{"formula": "tetragonal CuInGeSe4", "sg": "I-4", "case": "+2% isotropic strain within the (001) plane", "xc": "PBE+D3(BJ)", "elastic strain energy [meV atom⁻¹]": 2.183, "direction-averaged in-plane stress σ_ip (positive for tension) [GPa]": 0.701}
{"formula": "InAs (indium monoarsenide)", "case": "+2.25% isotropic strain within the (110) plane", "xc": "DFT (PBE)", "elastic strain energy [meV atom⁻¹]": 8.113, "direction-averaged in-plane stress σ_ip (positive for tension) [GPa]": 2.109}
{"formula": "tetragonal Pb2ZrTiO6 (lead zirconate titanate 50/50)", "sg": "P4mm", "case": "-3% isotropic strain within the (001) plane", "xc": "DFT (PBE)", "elastic strain energy [meV atom⁻¹]": 7.252, "direction-averaged in-plane stress σ_ip (positive for tension) [GPa]": -2.716}
{"formula": "monoclinic GeSi5N8", "sg": "Pm", "case": "-1% isotropic strain within the (001) plane", "xc": "GFN1-xTB (tight binding)", "elastic strain energy [meV atom⁻¹]": 2.343, "direction-averaged in-plane stress σ_ip (positive for tension) [GPa]": -3.273}
{"formula": "cinnabar-type mercury(II) selenide", "case": "-0.5% isotropic strain within the (0001) plane", "xc": "PBE+D3(BJ)", "elastic strain energy [meV atom⁻¹]": 0.182, "direction-averaged in-plane stress σ_ip (positive for tension) [GPa]": -0.204}
{"formula": "hexagonal MgSc2C2", "sg": "P-6m2", "case": "+1% isotropic strain within the (0001) plane", "xc": "revTPSS", "elastic strain energy [meV atom⁻¹]": 1.801, "direction-averaged in-plane stress σ_ip (positive for tension) [GPa]": 2.294}
{"formula": "Sn3SiO8", "sg": "R-3", "case": "+1% biaxial strain in the (0001) plane", "xc": "DFT (PBEsol)", "elastic strain energy [meV atom⁻¹]": 3.008, "direction-averaged in-plane stress σ_ip (positive for tension) [GPa]": 5.042}
{"formula": "trigonal GaAlSb2", "sg": "P3m1", "case": "under uniaxial strain of -1.5% in the [11-20] direction", "xc": "DFT (PBEsol)", "elastic strain energy [meV atom⁻¹]": 1.773, "σ (uniaxial, tension positive) [GPa]": -1.279}
{"formula": "trigonal GaAl2Sb2As", "sg": "P3m1", "case": "+1% isotropic strain within the (10-10) plane", "xc": "PET-OMAD-S (machine-learned potential)", "elastic strain energy [meV atom⁻¹]": 1.705, "direction-averaged in-plane stress σ_ip (positive for tension) [GPa]": 1.028}
{"formula": "Ag5Ti2F13", "sg": "C2/m", "case": "+1.5% biaxial strain in the (001) plane, other dimensions held", "xc": "DFT (PBE)", "elastic strain energy [meV atom⁻¹]": 2.240, "direction-averaged in-plane stress σ_ip (positive for tension) [GPa]": 1.605}
{"formula": "perovskite caesium cadmium fluoride", "case": "+1% isotropic strain within the (001) plane", "xc": "DFT (PBEsol)", "elastic strain energy [meV atom⁻¹]": 0.976, "direction-averaged in-plane stress σ_ip (positive for tension) [GPa]": 1.166}
{"formula": "GeSiN2O", "sg": "Cm", "case": "-1.5% uniaxial strain along [100]", "xc": "DFT (PBE)", "elastic strain energy [meV atom⁻¹]": 1.806, "σ (uniaxial, tension positive) [GPa]": -2.732}